First-principles data

- bulk GaN (P63mc) in which bismuth occupies 2.78% of the nitrogen positions (impurity density 1.2×10²¹ cm⁻³), regularly spaced neutral dopants, constrained to the pristine r2SCAN cell, no SO coupling: TASK on r²SCAN geometries (remark: not checked against measurements) calculated mean energy of the Bi p level in the gap above the valence band edge 1.13 eV, calculated lower edge of the Bi p gap level relative to the VBM 0.71 eV, calculated upper edge of the Bi-p gap band vs. VBM 1.64 eV, electron occupancy of the Bi p-derived defect level in the gap 100 %, Bi share of the in-gap Bi p level 35 %